Computed values

compound & space group & theory & result \\
\hline
Hf$_3$RhPd$_2$Al$_3$ & P$\bar{6}$2m, hexagonal & r2SCAN meta-GGA & Im ε$_{inter}$ at ħω = 3 eV 13; Im ε$_{inter}$ at ħω = 5 eV 11 \\
Mg$_2$PdSn & Pmmn, orthorhombic & r2SCAN meta-GGA & Im ε$_{inter}$ at ħω = 0.5 eV 57; Im ε$_{inter}$ at ħω = 0.75 eV 40; Im ε$_{inter}$ at ħω = 1 eV 32; Im ε$_{inter}$ at ħω = 1.25 eV 35; Im ε$_{inter}$ at ħω = 1.5 eV 43; Im ε$_{inter}$ at ħω = 2 eV 25 \\
La$_2$AgZn$_4$In$_3$ & P$\bar{4}$m2, tetragonal & r2SCAN meta-GGA & Im ε$_{inter}$ at ħω = 0.5 eV 70; Im ε$_{inter}$ at ħω = 0.75 eV 37; Im ε$_{inter}$ at ħω = 1 eV 25; Im ε$_{inter}$ at ħω = 1.25 eV 23; Im ε$_{inter}$ at ħω = 1.5 eV 21; Im ε$_{inter}$ at ħω = 2 eV 21 \\
Y$_4$CON$_2$ & I4/mmm, tetragonal & r2SCAN meta-GGA & Im ε$_{inter}$ at ħω = 0.5 eV 12; Im ε$_{inter}$ at ħω = 0.75 eV 7.9; Im ε$_{inter}$ at ħω = 1 eV 6.9; Im ε$_{inter}$ at ħω = 1.25 eV 6.5; Im ε$_{inter}$ at ħω = 1.5 eV 5.9; Im ε$_{inter}$ at ħω = 2 eV 5.3 \\